We ran DFT (r2SCAN) on Al substituting for Ru at the Σ3 (112)[1-10] symmetric tilt grain boundary in CsCl-type RuAl (one antisite atom per 0.87 nm²) (remark: not checked against measurements; the host has moments that may be an artifact) and found that its segregation energy at the most stable site, relative to a substitutional site in bulk RuAl (negative = favorable segregation) is -0.51 eV.